Compound & Space group & System & Functional & Bond angle θ(O-O-Ge) [deg] \\
\hline
β-Ga$_{2}$O$_{3}$ & C2/m & $\mathrm{Ge_{Ga}}$–$\mathrm{O_{i}}$, charge +1, at a 6-fold site of Ga and a 3-fold site of O, C1 symmetry, atom: the defect's O, with 1 O and 1 Ge as neighbours & r2SCAN meta-GGA & 111 \\